Simulation summary

Crystal; Symmetry; System; Theory; Remark; Result
reaction Rh(C2H4)2(Cp)* → Rh(C2H4)2* + (Cp)* on Rh(111) precovered with 5.1 H per nm²; -; 1.57 nm² cell; harmonic transition-state theory on RPBE//rev-vdW-DF2; "the path may rise further; only an estimate, as no saddle converged; may be too fast, as any rise to the separated fragments isn't counted; the reactant is unbound in this method, so this means little"; "log10 k_fwd (s⁻¹) at 200 °C 2.9; log10 k_fwd (s⁻¹) at 300 °C 4.6; log10 k_fwd (s⁻¹) at 400 °C 5.8"
reactant complex of the gas-phase protolysis TaH3Cp2 + HI → TaH3CpI + CpH; -; singlet; ωB97M-V//ωB97X-D3(BJ); not checked against measurements; H_rel (298 K, separated reactants as zero) -23.2 kJ mol⁻¹
Mo1 Si2; I4/mmm, tetragonal; decohesion at a (001) layer of cobalt atoms substituting for molybdenum, C11b structure, 2.44 Co per nm² or 1 per 4 primitive cells of the plane, neutral cell, cut between atomic planes 1.33 Å apart, with Si outermost on both sides; r²SCAN; -; "rigid decohesion energy at an opening of 2.2 Å 4.195 J m-2; ideal work of separation (rigid, fully separated) 4.521 J m-2"
rearranged form of amorphous HfO2 with F, then modified (O replaced by 2 F: 3.3 per nm²); -; recoil ejection of HfF5 from the surface, kick along the outward normal to the group HfF5 as a whole with ligands that it shared with its neighbours, which has 1 Hf-O, 1 Hf-F and 4 F-Hf bonds to the surface and whose Hf lies 2.21 Å below the highest atom, 1.19 nm² cell at 0 K, one trajectory after a recoil of 15.99 eV; r²SCAN molecular dynamics; "may be off, as the trajectory didn't conserve energy well; a learned potential made the glass"; "restoring force on the HfF5 group at t = 141.78 fs 0.97 eV/Å; restoring force on the HfF5 group at t = 167.52 fs 0.50 eV/Å; restoring force on the HfF5 group at t = 194.36 fs 0.34 eV/Å; restoring force on the HfF5 group at t = 221.36 fs 0.42 eV/Å; restoring force on the HfF5 group at t = 248.36 fs 0.39 eV/Å; restoring force on the HfF5 group at t = 274.94 fs 0.30 eV/Å"